First-principles data

- Zn(C2H5)2* + MoOF4* → Zn(C2H5)2F* + MoOF3* on Mo(110): r²SCAN+rVV10//rev-vdW-DF2 (remark: this method puts whole depositions too far uphill; a bond is so stretched that an adsorbate may be little more than its pieces) ΔE_rxn (species adsorbed separately) -0.35 eV
- Si, V_Si–Ge_Si pair, lowest-energy configuration for each charge state: DFT-r2SCAN (remark: the spin is unsure) (0/−1) thermodynamic transition level above the valence band edge 0.60 eV, pressure dependence of the (0/-1) level above EV, d(ET − EV)/dP 4 meV/GPa, d[EC − ε(0/-1)]/dP -22 meV/GPa
- wurtzite AlN (P63mc), Ru on Al's site, charge +1, no free-carrier scattering, 1e20 defects/cm³, 300 K, relaxation-time approximation: PBEsol (partly with r²SCAN force constants) + T-matrix and Boltzmann transport (remark: the same calculation in r2SCAN missed its lab check on dopants that give free carriers; the defect's scattering is probably a little low; from a small supercell, whose images affect the defect strongly) frequency at which the cumulative κL reaches 50% of its total 5.9 THz, phonon mean free path Λ corresponding to a normalized cumulative thermal conductivity of 50% 65 nm
- amorphous Ta2O5 with 4.7 OH per nm², reaction O-H* + Ru(EtCp)2 → O-Ru(EtCp)* + EtCpH (Ru(EtCp)2 = bis(ethylcyclopentadienyl)ruthenium), 1.27 nm² cell: ωB97M-V//r²SCAN+rVV10 (remark: not checked against measurements; one patch of a glass that a learned potential made; the slab has a lower form) reaction energy with the products still adsorbed, referenced to the separated reactants 0.03 eV, reaction energy between isolated reactants and isolated products 1.01 eV, E_des of the gaseous product 0.99 eV
- reaction AlH2(Cp)* → AlH2* + (Cp)* on Al/Co-terminated CoAl(110): RPBE//rev-vdW-DF2 (remark: this method puts whole depositions too far uphill) ΔE_rxn (species adsorbed separately) 0.17 eV
- bare bixbyite In2O3(111), reaction In* + 3 HCl(g) + 2 CO(g) → In vacancy holding 3 H + InCl3(CO)2(g) at a top In atom (originally bonded to 5 O), 1.78 nm² cell: RPBE//r²SCAN+rVV10 (remark: not checked against measurements) net reaction energy per atom removed -1.79 eV
- cubic BAs, Ga_B center, atoms exchanged with reservoirs of the pure elements: r²SCAN with HSE06 band edges (remark: not checked against measurements) formation energy (EF = Eg/2) 1.01 eV, thermodynamically stable charge state at EF = E_VBM + Eg/2 0.00 e
- reduced-density amorphous InGaZnO4 (ρ = 4.75 g cm⁻³), Ga atom (bonded to 4 O; 3.58 Å from the defect) at an O vacancy (charge +2; the missing O was bonded to 2 In and 1 Zn; nearest metals In at 2.5 Å, Zn at 2.6 Å, In at 2.7 Å, Ga at 3.3 Å and Ga at 3.6 Å): DFT-r2SCAN (remark: such values missed their lab check; a learned potential made the glass; the structure isn't a minimum in HSE06; includes a lasting rearrangement of the glass) ⁷¹Ga quadrupolar coupling constant C_Q -22.4 MHz, electric field gradient asymmetry parameter 0.43
- gaseous HfMeCl2⁺, singlet, cation of: dichloro(methyl)hafnium: ωB97X-D3(BJ) zero-point energy 1.004 eV, lowest harmonic wavenumber ν̃_min 96 cm-1, highest harmonic frequency 3115 cm-1
- Mo(O)H + O⁺ + 2e⁻ channel in the electron ionization of gas-phase MoO2H: B2GP-PLYP-D3(BJ)//ωB97X-D3(BJ) (remark: not checked against measurements) 0 K thermochemical limit for the reaction 20.38 eV
- reactant complex of the gas-phase ligand exchange RhCp(CO)2 + AlCl3 → RhCl(CO)2 + AlCpCl2, multiplicity: singlet: ωB97X-D3(BJ) r(Rh–C) of the scissile bond 2.20 angstrom, rhodium-carbon bond order from Mayer analysis for the bond that the reaction breaks 1.98, r(Al–Cl) of the scissile bond 2.13 angstrom, aluminum-chlorine bond order from Mayer analysis for the bond that the reaction breaks 1.10, distance between the Rh and Cl atoms that become bonded in the reaction 3.69 angstrom, MBO of the Rh–Cl bond that forms in the reaction 0.03
- reaction Ni(acac)* → Ni* + acac* on Al/Ni-terminated NiAl(110) precovered with 6.4 O per nm², 0.94 nm² cell, acac: acetylacetonate: r²SCAN+rVV10//rev-vdW-DF2 (remark: this method puts whole depositions too far uphill; the surface itself rearranges; the search may have missed a lower arrangement of the layer) ΔE_rxn (species adsorbed separately) 0.51 eV
- amorphous In-Ga-Zn-O (In:Ga:Zn = 1:3:6), O atom (bonded to 1 Ga and 3 Zn at 1.90 to 2.10 Å), non-defective cell, melt-quench realization 4: r²SCAN with semicore states (remark: such values missed their lab check; a learned potential made the glass) nuclear quadrupole coupling constant C_Q of ¹⁷O 3.01 MHz
- a-InZnO (In:Zn = 1:2), In atom (neighbours O at 2.09, 2.11, 2.12, 2.18 and 2.24 Å; nearest metal Zn at 2.83 Å), non-defective cell, melt-quench realization 1: LAK ΔSCF on r²SCAN geometries (remark: not checked against measurements; a learned potential made the glass) core-electron binding energy shift ΔCEBE of In 3d from the In mean in the defect-free film -0.20 eV
- Ag segregant at the Al-terminated Cu(111)/α-Al2O3(0001) coincidence interface, area per solute 0.72 nm², supercell with 13:4 surface cells, rotation angle 13.9°, in-plane strains in Al2O3 of -4.2% and -4.2%: DFT-PBEsol (remark: not checked against measurements; an idealized interface, with no sites tried inside the Al2O3; the cell's two interfaces act on each other across the thin layer) min E_seg vs. substitutional solute in bulk Cu (E_seg < 0: segregation favored) -0.62 eV
- third intermediate in the aqueous cleavage of the Si-Ge bond of SiH(GeH3)F-GeH3 (a cluster model of SiGe) by HF2⁻, 3 further explicit waters, etchant at 1 mol/L, associative path; at this point: with the bond broken and a new group on the center: ωB97M-V/SMD//B3LYP-D4 IAO charge on the central Si atom 1.39 e, leaving Ge atom charge (IAO) -0.38 e